First-principles data

## amorphous form of InGaZnO4, O atom (bonded to 1 In, 1 Ga and 2 Zn; 2.93 Å from the defect) at interstitial H (charge -1; as H on metal; nearest metals Ga at 1.7 Å, Zn at 1.8 Å, Ga at 2.9 Å, Zn at 2.9 Å and Ga at 3.2 Å)
r2SCAN results
remark: such values missed their lab check; a learned potential made the glass; usually not the lowest form at this charge
quadrupole coupling C_Q of ¹⁷O: 2.98 MHz
field-gradient asymmetry η: 0.48